First-principles data

Within LDA, the (111) surface of Ba3P in C2/m is found to have a work function of 2.42 eV.
Within r2SCAN+rVV10, ordered Sn₃As₃.₅P₀.₅ in C2, #5 is found to have an elastic shear modulus of 27 GPa and a Young's modulus of 67 GPa.